crystal; case; functional; remark; result
amorphous-phase InGaZnO4; reaction In-O + NH3 → In-NH2 + H-O of one molecule with one In-O bond, one representative 2.13 Å In–O bond, attacked In bonded to 5 O, leaving O bonded to 1 Ga, 2 Zn and 1 In at 110°, 114° and 116° to the bond; transition-state theory on r²SCAN+rVV10; "not checked against measurements; a learned potential made the glass; other bonds change too; the search is unsure in glasses with a metal; rough, as the saddle's unstable mode wasn't resolved; no tunnelling or back reaction"; "reaction rate per bond at 400 °C in equilibrium with a gas reservoir at 1 bar (log10 of the value in s⁻¹) -10.5; reaction rate per bond at 900 °C in equilibrium with a gas reservoir at 1 bar (log10 of the value in s⁻¹) -4.1"
amorphous-phase CaMgSi2O6; reaction Ca-O + H2 → Ca-H + H-O of one molecule with one Ca-O bond, at one 2.45 Å bond picked for a low product, with the attacked Ca bonded to 5 O, and the leaving O to 1 Si, 1 Mg and 1 Ca at angles of 98° and 137° to the bond; transition-state theory on r²SCAN+rVV10; "not checked against measurements; a learned potential made the glass; other bonds change too; may be several orders of magnitude too high; the search is unsure in glasses with a metal; no tunnelling or back reaction"; reaction rate per bond at 25 °C in equilibrium with a gas reservoir at 1 bar (log10 of the value in s⁻¹) -14.8